Calculated properties

We ran GGA-PBEsol on the ordered In0.25Al0.75 (110) surface (Pmmm) (9.6 Å thick) (remark: doubtful) and found that its electronic density of states near the Fermi level (within about 0.2 eV) is 0.338 states/eV per atom.

When In (Im-3m) is calculated with r²SCAN, the electronic density of states near the Fermi level (within about 0.2 eV) is 0.449 states/eV per atom and the avg. Fermi velocity vF is 15.47 10⁵ m/s.

We ran r²SCAN on Ta2NbC3 (P-3m1) and found that its electronic density of states near the Fermi level (within about 0.2 eV) is 0.288 states/eV per atom.

We ran GGA-PBEsol on the ordered TiGe0.5Si1.5 (110) surface (C222_1) (17.9 Å thick) and found that its electronic density of states near the Fermi level (within about 0.2 eV) is 0.491 states/eV per atom.

We ran GGA-PBEsol on the AgInSn (11-20) surface (P3m1) (6.7 Å thick) (remark: doubtful) and found that its electronic density of states near the Fermi level (within about 0.2 eV) is 0.337 states/eV per atom.

We ran LDA on a thin (001)-oriented layer of Co (thickness t ≈ 10 Å) and found that its electronic density of states near the Fermi level (within about 0.2 eV) is 1.168 states/eV per atom, its degree of spin polarisation around EF is -75.35 % and its largest atomic spin magnetic moment is 1.848 Bohr magnetons.

We ran GGA-PBE on Ti4VCN4 (Immm) and found that its electronic density of states near the Fermi level (within about 0.2 eV) is 0.460 states/eV per atom.

When a 2D form of Hf2TiSe6 (R-3) (2L) is calculated with LDA (remark: doubtful), the electronic density of states near the Fermi level (within about 0.2 eV) is 0.139 states/eV per atom.